* Zn4SnSiO8 (space group F-43m): DFT (r2SCAN) density 5.986 g/cm³, mean distance to the nearest neighbour 1.876 Å, lattice constant a 8.411 Å, mean distance from the Zn site to its 6 nearest neighbours 2.112 Å
* zinc-blende InSb (space group F-43m), +1.2% uniaxial strain along [110]: PET-MAD-S 1.6 (machine-learned potential) energy relative to the unstrained cell 0.753 meV/atom, uniaxial stress, positive in tension 0.646 GPa